According to HSE06 hybrid DFT, the nitrogen–sodium complex (NO–NaMg) in periclase (magnesia) (charge -1, spin 1/2, about C4v symmetry) has a N↑ − N↓ summed over all Mg atoms of 0.04 electrons, a N↑ − N↓ summed over all N atoms of 0.82 electrons, a N↑ − N↓ summed over all Na atoms of 0.04 electrons and a N↑ − N↓ summed over all O atoms of 0.10 electrons.